Simulation summary

According to AM05, Ir3Pb [Pm-3m, #221] has a cell volume per atom of 16 Å³ per atom.
At the SCAN level, WMoSe4 [P-6m2, #187] shows an electron effective mass m* of 0.55 m_e.